1. ZrTiMo4N6 in P-3m1, +2.25% biaxial strain in the (0001) plane: PET-OMAD-S (machine-learned potential) volume 10 Å3/atom